the gas-phase reaction TaH → Ta + H | ωB97M(2)//PBE0-D3(BJ) (remark: not checked against measurements; spin-orbit coupling is treated only roughly; a ground state's spin is unsure) | bond dissociation enthalpy at 298 K: 221.4 kJ/mol
aluminum nitride, substitutional Y on the Al site, defect charge q = 0, n_def = 1 × 10^20 cm^-3, orientation-averaged | HSE06 (partly with r2SCAN force constants) + T-matrix and Boltzmann transport (remark: the same calculation in r2SCAN missed its lab check) | lattice thermal conductivity at 300 K (free paths limited by boundaries to 20 nm): 29.0 W/(m K) | lattice thermal conductivity at 300 K (free paths limited by boundaries to 100 nm): 58.6 W/(m K) | lattice thermal conductivity at 300 K (free paths limited by boundaries to 1000 nm): 88.4 W/(m K)
4H-silicon carbide, substitutional Ga on the Si site, site 2b, first coordination shell 4 × C, average site–C distance 1.89 Å | DFT-HSE06 | distance from the Ga atom to its nearest neighbour, C (charge 0): 1.98 Å | displacement of the Ga atom from the lattice site (charge 0): 0.02 Å | distance from the Ga atom to its nearest neighbour, C (charge -1): 2.00 Å | displacement of the Ga atom from the lattice site (charge -1): 0.01 Å
amorphous Ga2O3, O atom (bonded to 3 Ga; 2.93 Å from the defect) at an O vacancy holding one H (charge +1; as H on metal; the missing O was bonded to 3 Ga; nearest metals Ga at 1.7 Å, Ga at 2.5 Å, Ga at 2.6 Å, Ga at 3.6 Å and Ga at 3.6 Å) | DFT-r2SCAN (remark: such values missed their lab check; a learned potential made the glass; includes a lasting rearrangement of the glass) | quadrupole coupling C_Q of ¹⁷O: 4.08 MHz | field-gradient asymmetry η: 0.22